First-principles data

Q: What does transition-state theory on r2SCAN+rVV10 give for the reaction MoCl5 → MoCl4* + Cl* at a full inhibitor layer of (dimethylamino)trimethylsilane (bound by SiMe3(NMe2) + F* → C2H6N* + SiC3H9F; 2.5 per nm²) on amorphous HfO2 with 6.7 × 10¹⁴ F atoms/cm² (1.19 nm² supercell, gas pressure 10 Pa) (remark: not checked against measurements; one patch of a glass that a learned potential made; the slab has a lower form; with estimated vibrations)?
A: The log10 of the pre-exponential factor for the reaction from the adsorbed state in s⁻¹ at 400 °C is 11.2 and the log10(k/s⁻¹) from the adsorbed state at 400 °C is 5.6.